Formula & System & Functional & Remark & Result \\
\hline
amorphous 2:1:3 indium-gallium-zinc oxide & In atom (neighbours O at 2.09, 2.10, 2.12, 2.20 and 2.25 Å; nearest metal Zn at 3.11 Å), defect-free, quenched sample 6 & DFT (r2SCAN) & not checked against measurements; a learned potential made the glass & initial-state In 1s binding-energy shift (relative to its element's mean in the defect-free film) 0.22 eV \\
amorphous In-Ga oxide (In:Ga = 1:1) & In atom (bonded to 6 O; 3.76 Å from the defect) at interstitial H (charge +1; as a hydroxyl; nearest metals Ga at 2.5 Å, In at 2.7 Å, In at 2.7 Å, Ga at 2.8 Å and In at 3.1 Å) & DFT (r2SCAN) & not checked against measurements; a learned potential made the glass; without the cell's charged background, about 0.2 eV higher per unit of positive charge; with the core hole its sign may differ & initial-state In 1s binding-energy shift (relative to its element's mean in the defect-free film) -0.05 eV; initial-state In 1s binding-energy shift (relative to the same atom without the defect) -0.03 eV \\
amorphous oxide of In and Ga in the atomic ratio 3:1 & In atom (with a share of the trapped electrons; neighbours O at 2.11, 2.15, 2.15 and 2.21 Å; nearest metal In at 2.86 Å; 3.98 Å from the defect) at interstitial H (charge -1; as a hydroxyl; nearest metals In at 2.5 Å, In at 2.6 Å, In at 2.8 Å, In at 3.0 Å and In at 3.3 Å) & DFT (r2SCAN) & not checked against measurements; a learned potential made the glass; it may ionize in a larger cell; metals trap two of the electrons, and in HSE06 such forms are almost never as stable as charge +1; without the cell's charged background, about 0.2 eV higher per unit of positive charge; with the core hole its sign may differ & initial-state In 1s binding-energy shift (relative to its element's mean in the defect-free film) 0.28 eV; initial-state In 1s binding-energy shift (relative to the same atom without the defect) 0.20 eV \\
amorphous 3:1:1 indium-gallium-zinc oxide & In atom (bonded to 5 O; to 6 O without the defect; 3.64 Å from the defect) at an O vacancy holding one H (charge +1; as H on metal; the missing O was bonded to 2 In and 2 Zn; nearest metals Zn at 1.5 Å, In at 2.2 Å, In at 2.3 Å, Zn at 2.3 Å and Zn at 3.4 Å) & DFT (r2SCAN) & not checked against measurements; a learned potential made the glass; without the cell's charged background, about 0.2 eV higher per unit of positive charge; with the core hole its sign may differ & initial-state In 1s binding-energy shift (relative to its element's mean in the defect-free film) 0.13 eV; initial-state In 1s binding-energy shift (relative to the same atom without the defect) 0.05 eV \\
amorphous oxide of In and Ga in the atomic ratio 1:5 & In atom (bonded to 6 O; to 5 O without the defect; 2.49 Å from the defect) at an O vacancy (charge +2; the missing O was bonded to 1 In and 2 Ga; nearest metals Ga at 2.1 Å, Ga at 2.4 Å, In at 2.5 Å, Ga at 3.6 Å and Ga at 3.6 Å) & DFT (r2SCAN) & not checked against measurements; a learned potential made the glass; includes a lasting rearrangement of the glass; without the cell's charged background, about 0.2 eV higher per unit of positive charge; with the core hole its sign may differ & initial-state In 1s binding-energy shift (relative to its element's mean in the defect-free film) 0.23 eV; initial-state In 1s binding-energy shift (relative to the same atom without the defect) 0.35 eV \\
amorphous 4:1:1 indium-gallium-zinc oxide & In atom (bonded to 6 O; 2.58 Å from the defect) at an O vacancy holding one H (charge -1; as H on metal; the missing O was bonded to 1 In and 2 Ga; nearest metals Ga at 1.6 Å, In at 1.7 Å, Ga at 2.1 Å, In at 3.5 Å and In at 3.6 Å) & DFT (r2SCAN) & not checked against measurements; a learned potential made the glass; it may ionize in a larger cell; metals trap two of the electrons, and in HSE06 such forms are almost never as stable as charge +1; without the cell's charged background, about 0.2 eV higher per unit of positive charge; with the core hole its sign may differ & initial-state In 1s binding-energy shift (relative to its element's mean in the defect-free film) 0.57 eV; initial-state In 1s binding-energy shift (relative to the same atom without the defect) -0.01 eV \\
amorphous 10:1:1 indium-gallium-zinc oxide & In atom (bonded to 5 O; 2.89 Å from the defect) (the higher in shift of 2 such) at interstitial H (charge -1; as H on metal; nearest metals In at 1.8 Å, Ga at 2.3 Å, In at 2.9 Å, In at 2.9 Å and In at 3.7 Å) & DFT (r2SCAN) & not checked against measurements; a learned potential made the glass; usually not the lowest form at this charge; without the cell's charged background, about 0.2 eV higher per unit of positive charge; with the core hole its sign may differ & initial-state In 1s binding-energy shift (relative to its element's mean in the defect-free film) 0.32 eV; initial-state In 1s binding-energy shift (relative to the same atom without the defect) -0.24 eV \\
amorphous oxide of In and Ga in the atomic ratio 2:1 & In atom (bonded to 6 O; 3.64 Å from the defect) at interstitial H (charge -1; as H on metal; nearest metals In at 2.0 Å, In at 2.0 Å, Ga at 3.0 Å, Ga at 3.2 Å and In at 3.5 Å) & DFT (r2SCAN) & not checked against measurements; a learned potential made the glass; usually not the lowest form at this charge; includes a lasting rearrangement of the glass; without the cell's charged background, about 0.2 eV higher per unit of positive charge; with the core hole its sign may differ & initial-state In 1s binding-energy shift (relative to its element's mean in the defect-free film) -0.45 eV; initial-state In 1s binding-energy shift (relative to the same atom without the defect) 0.01 eV \\
amorphous 1:1:4 indium-gallium-zinc oxide & In atom (bonded to 4 O; to 5 O without the defect; 2.61 Å from the defect) at an O vacancy holding two H (charge +2; as one H on metal and a hydroxyl; the missing O was bonded to 1 In, 1 Ga and 2 Zn; nearest metals Ga at 1.9 Å, Zn at 2.0 Å, In at 2.6 Å, Ga at 3.3 Å and Zn at 3.5 Å) & DFT (r2SCAN) & not checked against measurements; a learned potential made the glass; the structure isn't a minimum in HSE06; without the cell's charged background, about 0.2 eV higher per unit of positive charge; with the core hole its sign may differ & initial-state In 1s binding-energy shift (relative to its element's mean in the defect-free film) 0.56 eV; initial-state In 1s binding-energy shift (relative to the same atom without the defect) 0.27 eV \\
amorphous oxide of In and Zn in the atomic ratio 1:2 & In atom (bonded to 5 O; to 6 O without the defect; 3.57 Å from the defect) at interstitial H (charge -1; as H on metal; nearest metals Zn at 1.6 Å, Zn at 1.7 Å, Zn at 3.2 Å, Zn at 3.2 Å and Zn at 3.2 Å) & DFT (r2SCAN) & not checked against measurements; a learned potential made the glass; usually not the lowest form at this charge; without the cell's charged background, about 0.2 eV higher per unit of positive charge; with the core hole its sign may differ & initial-state In 1s binding-energy shift (relative to its element's mean in the defect-free film) -0.17 eV; initial-state In 1s binding-energy shift (relative to the same atom without the defect) -0.17 eV \\
amorphous 3:2:1 indium-gallium-zinc oxide & In atom (neighbours O at 2.10, 2.11, 2.22, 2.35, 2.40, 2.45 and 2.62 Å; nearest metal Ga at 3.13 Å), defect-free, quenched sample 4 & DFT (r2SCAN) & not checked against measurements; a learned potential made the glass & initial-state In 1s binding-energy shift (relative to its element's mean in the defect-free film) 0.26 eV \\
amorphous 1:4:1 indium-gallium-zinc oxide & In atom (bonded to 6 O; 2.78 Å from the defect) at interstitial H (charge +1; as a hydroxyl; nearest metals Ga at 2.4 Å, In at 2.8 Å, Ga at 2.8 Å, Ga at 3.0 Å and In at 3.1 Å) & DFT (r2SCAN) & not checked against measurements; a learned potential made the glass; without the cell's charged background, about 0.2 eV higher per unit of positive charge; with the core hole its sign may differ & initial-state In 1s binding-energy shift (relative to its element's mean in the defect-free film) 0.03 eV; initial-state In 1s binding-energy shift (relative to the same atom without the defect) 0.07 eV \\